Computed values

Pd₂GeSe₆ in C2/m; HSE06+D3(BJ); theoretical bandgap: 0.00 eV
C10H10Cl2HgN6O2 in P-1; HSE06+D3(BJ); theoretical bandgap: 3.86 eV
indium vanadate in I4₁/a, sheared by +4.5% between the [100] and [001] axes; DFT-PBEsol; theoretical bandgap: 1.60 eV
In5AlAs2P4 in P1, +1% biaxial strain in the (010) plane, other dimensions held; DFT-r2SCAN; theoretical bandgap: 1.00 eV